First-principles data

With r2SCAN+rVV10 with HSE06 band edges, we obtain for F-43m SiC(110) on F-43m TiPtGe(110) a hole barrier from SiC into TiPtGe of -0.880 eV and an electron barrier from TiPtGe into SiC of -0.160 eV.

With r2SCAN+rVV10 with HSE06 band edges, we obtain for trigonal HfS2(0001) covered by GaSe(0001) (P63/mmc) a hole barrier from GaSe into HfS2 of 1.42 eV and an electron barrier from HfS2 into GaSe of 1.37 eV.

Calculations on cubic AlAs(110) covered by orthorhombic Sr3SiO(100) with r2SCAN+rVV10 with HSE06 band edges yield a hole barrier from Sr3SiO into AlAs of 1.57 eV and an electron barrier from AlAs into Sr3SiO of 0.273 eV.

Calculations on orthorhombic GeS(001) covered by cubic SrTe(100) with r2SCAN+rVV10 with HSE06 band edges yield a hole barrier from SrTe into GeS of 0.103 eV and an electron barrier from GeS into SrTe of 0.613 eV.

Calculations on cubic ScNiBi(110) covered by cubic ZnS(110) with r2SCAN+rVV10 with HSE06 band edges yield a hole barrier from ZnS into ScNiBi of -2.41 eV and an electron barrier from ScNiBi into ZnS of 0.790 eV.

Calculations on TiO2(110) (P42/mnm) covered by cubic RbI(110), lattice match 2 with r2SCAN+rVV10 with HSE06 band edges yield a hole barrier from RbI into TiO2 of 1.07 eV and an electron barrier from TiO2 into RbI of 2.30 eV.

With r2SCAN+rVV10 with HSE06 band edges, we obtain for cubic GaAs(100) covered by tetragonal La2O2Te(102), lattice match 4 a hole barrier from La2O2Te into GaAs of -0.603 eV and an electron barrier from GaAs into La2O2Te of 0.708 eV.

Calculations on tetragonal AlGaAs2(100) [zincblende (110)] covered by tetragonal AgInS2(110) with r2SCAN+rVV10 with HSE06 band edges yield a hole barrier from AgInS2 into AlGaAs2 of -0.822 eV and an electron barrier from AlGaAs2 into AgInS2 of -1.12 eV.

With r2SCAN+rVV10 with HSE06 band edges, we obtain for P63/mmc BN(0001) on F-43m AlSb(110) a hole barrier from BN into AlSb of -1.72 eV and an electron barrier from AlSb into BN of 2.25 eV.

With r2SCAN+rVV10 with HSE06 band edges, we obtain for cubic InSb(110) covered by rhombohedral CaPtF6(01-12) a hole barrier from CaPtF6 into InSb of -3.98 eV and an electron barrier from InSb into CaPtF6 of 0.574 eV.

With r2SCAN+rVV10 with HSE06 band edges, we obtain for orthorhombic InS(010) covered by orthorhombic BaTiO3(010) a hole barrier from BaTiO3 into InS of -2.38 eV and an electron barrier from InS into BaTiO3 of -0.756 eV.

Calculations on rhombohedral Al2O3(0001) covered by rhombohedral BaSiF6(11-20) with r2SCAN+rVV10 with HSE06 band edges yield a hole barrier from BaSiF6 into Al2O3 of -1.78 eV and an electron barrier from Al2O3 into BaSiF6 of 0.342 eV.